Simulation summary

At the r2SCAN on HSE06 geometries level, the Si–Cu complex (Si(Hf)–Cu(i)) in monoclinic HfO2 (charge 0, spin 1/2, about C1 symmetry, nucleus: O with 3 Hf at 2.04 to 2.21 Å and 1 Cu at 2.22 Å, 2.22 Å from the atom with the most spin) shows a ¹⁷O NQCC of -0.59 MHz and a Voronoi spin population of the atom of 0.031 electrons. According to PBEsol on HSE06 geometries, interstitial Ir in alpha-Al2O3 (space group R-3c) (charge 0, spin 1/2, about C1 symmetry, nucleus: O with 4 Al at 1.90 to 2.00 Å and 1 Ir at 2.48 Å, 2.48 Å from the atom with the most spin) (remark: this charge is never the stable one; the sign means little, as η is near 1) has a ¹⁷O NQCC of -1.21 MHz.